First-principles data

| crystal | symmetry | system | theory | theoretical E_gap [eV] | measured |
|---|---|---|---|---|---|
| Ga3Se2S | P3m1 | under biaxial strain of +0.75% in the (0001) plane | r2SCAN+D3(BJ) | 1.3 | - |
| GaCr2C MAX phase | P6_3/mmc | - | r2SCAN+SOC | 0.0 | band gap = 0 eV (Cr2AlC type, a metal, no gap) |